With HSE, we obtain for Ca(BH4)2 (calcium tetrahydroborate) (space group No. 115) a theoretical electronic band gap of 5.49 eV.
Calculations on Hf3Rh2Si3 (space group No. 63) with GGA-PBE yield a net magnetization of 0.00 μ_B/atom.
Calculations on CuFe2S3 (space group No. 9) with r²SCAN yield a density of 4.00 g/cc, a decomposition energy ΔEd (compound minus competing phases) of 18 meV atom⁻¹ and an atomization energy per atom of 4.22 eV atom⁻¹. In experiments on CuFe2S3 (cubanite, Pnma), the density is 4.1 g/cm³.
Calculations on Ca3B2O4F4 (space group C2) with HSE yield a theoretical min. direct gap of 7.72 eV.
With r²SCAN, we obtain for U2Cr (space group No. 191) (no spin) an E_f of 0.15 eV atom⁻¹.
With r2SCAN+rVV10, we obtain for LiAuCl2 (space group No. 72) a net magnetization of 0.00 μ_B/atom.
With r2SCAN+rVV10, we obtain for RbMn2AsS (space group No. 63) a density of 4.27 g/cc, a decomposition energy ΔEd (compound minus competing phases) of -36 meV atom⁻¹ and an atomization energy per atom of 3.73 eV atom⁻¹.
With r²SCAN, we obtain for BaPd2P2 (space group No. 139) an E_f of -0.82 eV atom⁻¹.